First-principles data

Crystal  Space group  Theory  Result
tetragonal BaPbCoGe2  I4mm, tetragonal  PBEsol+DMFT  largest lasting moment of a d shell in the paramagnet 0.313 μB; largest instantaneous moment of a d shell 1.416 μB; mass enhancement of the quasiparticles 1.388
trigonal Mo3MnGa2C2  P3m1, trigonal  PBEsol+DMFT  largest lasting moment of a d shell in the paramagnet 1.824 μB; largest instantaneous moment of a d shell 2.559 μB